At the PBEsol on rescaled r2SCAN geometries level, a freestanding NW (wire axis ∥ [110], D = 1.02 nm) of Cu in #225 (periodic cell containing 18 atoms) (remark: this method missed its lab check on elements' work functions) shows a workfunction ϕ of 4.51 eV.
At the rev-vdW-DF2 level, NO adsorbed on Ir(211) (surface cell area 1.09 nm²) shows a work function at a coverage of 0.9 per nm² of 5.45 eV, a Δq_Bader per adsorbate (mean, negative for electron gain) at 0.9 nm⁻² of -0.27 e, a work function at a coverage of 3.7 per nm² of 5.67 eV, a Δq_Bader per adsorbate (mean, negative for electron gain) at 3.7 nm⁻² of -0.33 e, a work function at a coverage of 5.5 per nm² of 5.95 eV and a Δq_Bader per adsorbate (mean, negative for electron gain) at 5.5 nm⁻² of -0.37 e.
According to rev-vdW-DF2//r2SCAN+rVV10, initially unpassivated RuAl(110) with sulfur adsorbed to an areal density of 12.0 atoms/nm² (1.00 nm² surface cell) (remark: a rebuilt layer, which a real surface needn't reach; r2SCAN+rVV10 missed its lab check on level shifts; r2SCAN+rVV10's magnetism here may be an artefact) has an electronic work function of 6.12 eV and a work function change upon surface modification of 1.19 eV.
According to rev-vdW-DF2, atomic N adlayer on Si-terminated NiSi2(111) (surface cell area 1.15 nm²) (remark: the surface itself rearranges; at best metastable in rev-vdW-DF2; lies above a mixture of thinner and denser layers in rev-vdW-DF2; may be far too high, as forms that rebuild the surface were set aside) has a work function at a coverage of 5.2 per nm² of 5.25 eV and a Δq_Bader per adsorbate (mean, negative for electron gain) at 5.2 nm⁻² of -1.95 e.
At the rev-vdW-DF2 level, BH adsorbed on Ru(10-15) (surface cell area 1.35 nm²) shows a work function at a coverage of 0.7 per nm² of 4.91 eV, a Δq_Bader per adsorbate (mean, negative for electron gain) at 0.7 nm⁻² of -0.19 e, a work function at a coverage of 3.0 per nm² of 5.02 eV, a Δq_Bader per adsorbate (mean, negative for electron gain) at 3.0 nm⁻² of -0.10 e, a work function at a coverage of 5.9 per nm² of 5.19 eV and a Δq_Bader per adsorbate (mean, negative for electron gain) at 5.9 nm⁻² of -0.12 e.
At the rev-vdW-DF2 level, an adlayer of atomic N on Si/Ti-terminated C54-TiSi2(131) (axes a < b < c) (1.11 nm² cell) (remark: the surface itself rearranges; lies above a mixture of thinner and denser layers in rev-vdW-DF2) shows a work function at a coverage of 7.2 per nm² of 5.05 eV, a Δq_Bader per adsorbate (mean, negative for electron gain) at 7.2 nm⁻² of -1.94 e, a work function at a coverage of 9.0 per nm² of 5.16 eV, a Δq_Bader per adsorbate (mean, negative for electron gain) at 9.0 nm⁻² of -1.97 e, a work function at a coverage of 10.9 per nm² of 5.33 eV and a Δq_Bader per adsorbate (mean, negative for electron gain) at 10.9 nm⁻² of -2.01 e.
At the rev-vdW-DF2 level, the SiCl adlayer on the Ni/Si-terminated NiSi(010) surface (b < a < c) (surface cell area 1.16 nm²) (remark: lies above a mixture of thinner and denser layers in rev-vdW-DF2) shows a work function at a coverage of 3.5 per nm² of 5.44 eV, a Δq_Bader per adsorbate (mean, negative for electron gain) at 3.5 nm⁻² of 0.13 e, a work function at a coverage of 5.2 per nm² of 5.55 eV and a Δq_Bader per adsorbate (mean, negative for electron gain) at 5.2 nm⁻² of 0.14 e.
According to rev-vdW-DF2, an overlayer of SiH3 on Si-terminated TaSi2(10-12) (surface cell area 1.53 nm²) has a work function at a coverage of 5.2 per nm² of 4.41 eV and a Δq_Bader per adsorbate (mean, negative for electron gain) at 5.2 nm⁻² of -0.21 e.
At the rev-vdW-DF2 level, CO adsorbed on Mo(111) (surface cell area 1.2 nm²) (remark: the surface itself rearranges) shows a work function at a coverage of 19.1 per nm² of 5.85 eV and a Δq_Bader per adsorbate (mean, negative for electron gain) at 19.1 nm⁻² of -0.66 e.
According to PBEsol, a freestanding (110) thin film (t = 1.2 nm) of AlCo in #221 (6 atomic layers thick, top surface covered by an ordered hydrogen overlayer at 8.9 atoms nm⁻²) (remark: this method missed its lab check on elements' work functions) has a (Φ_top + Φ_bottom)/2 of 4.81 eV.
According to r2SCAN, a freestanding NW (wire axis ∥ [111], D = 0.57 nm) of AlIr in #221 (10-atom Al5Ir5 repeat unit) (remark: this method missed its lab check on elements' work functions; counted from a Fermi level inside its gap) has a workfunction ϕ of 4.76 eV.
At the rev-vdW-DF2 level, an overlayer of NH2 on Si-terminated CoSi2(111) (surface cell area 1.12 nm²) (remark: the surface itself rearranges) shows a work function at a coverage of 9.9 per nm² of 3.18 eV, a Δq_Bader per adsorbate (mean, negative for electron gain) at 9.9 nm⁻² of -0.73 e, a work function at a coverage of 11.7 per nm² of 3.07 eV, a Δq_Bader per adsorbate (mean, negative for electron gain) at 11.7 nm⁻² of -0.73 e, a work function at a coverage of 12.6 per nm² of 2.96 eV and a Δq_Bader per adsorbate (mean, negative for electron gain) at 12.6 nm⁻² of -0.72 e.